First-principles data

compound  symmetry  system  method  remark  segregation energy at the site closest to the fault plane (negative = bound) [eV]  segregation energy at the lowest-energy site near the fault (negative = bound) [eV]  change in fault energy per 1% of sites, estimated for a dilute random solid solution [mJ/m²]
Au  Fm-3m  Rh on Au's site at the top of the slip by 1/6[11-2] on (111)  r²SCAN  not checked against measurements  0.121  0.011  5.6